Computed values

Calculations on cubic O8SnZr3 [P-43m] with an optimally tuned hybrid (PBE-based) yield an optimally tuned short-range exact-exchange fraction of 23.0 % and a WF spread Ω for the orbital used to tune the hybrid of 1.60 Å².

With an optimally tuned hybrid (PBE-based), we obtain for Zn2NCl [Pna21] an optimally tuned short-range exact-exchange fraction of 22.8 % and a WF spread Ω for the orbital used to tune the hybrid of 1.55 Å².

Calculations on orthorhombic ordered Ga0.25Al0.75N [Pmn2_1] with an optimally tuned hybrid (PBE-based) yield an optimally tuned short-range exact-exchange fraction of 28.2 % and a WF spread Ω for the orbital used to tune the hybrid of 1.36 Å².

Calculations on zircon-type hafnium(IV) silicate with an optimally tuned hybrid (PBE-based) yield an optimally tuned short-range exact-exchange fraction of 31.9 % and a WF spread Ω for the orbital used to tune the hybrid of 0.98 Å².

With an optimally tuned hybrid (PBE-based), we obtain for orthorhombic ordered Mg0.4Cd0.2Zn0.4Se [Imm2] an optimally tuned short-range exact-exchange fraction of 36.1 % and a WF spread Ω for the orbital used to tune the hybrid of 2.65 Å².

Calculations on Sr2PbO4-type dicadmium stannate with an optimally tuned hybrid (PBE-based) yield an optimally tuned short-range exact-exchange fraction of 20.9 % and a WF spread Ω for the orbital used to tune the hybrid of 1.99 Å².

Calculations on tetragonal ordered Mg0.5Zn0.5S [P-4m2] with an optimally tuned hybrid (PBE-based) yield an optimally tuned short-range exact-exchange fraction of 35.9 % and a WF spread Ω for the orbital used to tune the hybrid of 2.04 Å².

With an optimally tuned hybrid (PBE-based), we obtain for rhombohedral Ba4O6Zr [R-3c] an optimally tuned short-range exact-exchange fraction of 23.4 % and a WF spread Ω for the orbital used to tune the hybrid of 1.72 Å².

Calculations on Zn2As2O7 [C2/m] with an optimally tuned hybrid (PBE-based) yield an optimally tuned short-range exact-exchange fraction of 29.1 % and a WF spread Ω for the orbital used to tune the hybrid of 0.83 Å².

Calculations on Ruddlesden-Popper Ba2O4Zr with an optimally tuned hybrid (PBE-based) yield an optimally tuned short-range exact-exchange fraction of 23.4 % and a WF spread Ω for the orbital used to tune the hybrid of 1.65 Å².

Calculations on tetragonal ordered In0.75Ga0.25P [I-42m] with an optimally tuned hybrid (PBE-based) yield an optimally tuned short-range exact-exchange fraction of 22.0 % and a WF spread Ω for the orbital used to tune the hybrid of 3.78 Å².

With an optimally tuned hybrid (PBE-based), we obtain for tetragonal BeCu2GeTe4 [I-4] an optimally tuned short-range exact-exchange fraction of 29.6 % and a WF spread Ω for the orbital used to tune the hybrid of 3.12 Å².